DFT results

- PtSi(101) (Pnma) on top of Nb₃Sn(110) (Pm3̄n): r2SCAN+rVV10 ideal work of separation (W_sep) 4.27 J/m², minimum interfacial distance 2.55 angstrom, work function of PtSi minus that of Nb₃Sn 1.36 eV